Computed values

## RuAl (110) coating on MoSi-terminated Mo3Si (001)
r2SCAN+rVV10 results
work of separation: 4.33 J/m²
work of adhesion (capped at twice the metal surface energy): 4.33 J/m²
contact angle (CA): 53 degrees
vertical distance across the interface: 2.10 angstrom

## SnSe2 monolayer/PdTe2
r2SCAN+rVV10 with HSE06 band edges results
remark: this method failed a lab check: a barrier's change between two contacts, against spectra
n-type Schottky barrier: 0.211 eV
p-type Schottky barrier: 1.224 eV

## I41/a SrWO4(112) on Fm-3m SrCl2(110)
r2SCAN+rVV10 with HSE06 band edges results
valence band offset of SrWO4 with respect to SrCl2: -0.96 eV
conduction band offset of SrWO4 with respect to SrCl2: -1.66 eV

## film of AgCl (110) on FeF2 (110)
r2SCAN+rVV10 results
work of separation: 0.66 J/m²
minimum interfacial distance: 2.36 angstrom
interface dipole barrier: 0.12 eV